When Na6CS (P-6m2) is calculated with RPBE (remark: doubtful: it includes the strain energy of another functional's geometry), the E_form is 0.2 eV/atom. We ran PET-OMat-S (machine-learned potential) on TiAl (titanium aluminide) (P6̄m2) and found that its E_form is -0.3 eV/atom. In the lab, TiAl (P4/mmm) shows a formation enthalpy of -74.5 kJ/mol. We ran GGA-PBE on Hf₂ZrTi₂N₅ (Imm2) and found that its E_form is -1.7 eV/atom. When Ca2PbHf3O9 (P4/mmm) is calculated with r²SCAN (remark: doubtful: it includes the strain energy of another functional's geometry), the E_form is -3.3 eV/atom. We ran PET-OMat-S (machine-learned potential) on Sc₂YN₃ (I4/mmm) and found that its E_form is -1.8 eV/atom. We ran PBE+U on Tl₂Fe₂O₃ (P2₁/c) and found that its E_form is -1.1 eV/atom. When TaNb₃O₈ (Pmmm) is calculated with r2SCAN+rVV10 (remark: doubtful: it includes the strain energy of another functional's geometry), the E_form is -2.9 eV/atom. When InS (indium monosulfide) (Fm3̄m) is calculated with r2SCAN+D3(BJ) (remark: doubtful: it includes the strain energy of another functional's geometry), the E_form is -0.6 eV/atom. In experiments on InS (Pnnm), the formation enthalpy is -138.1 kJ/mol (298.15 K).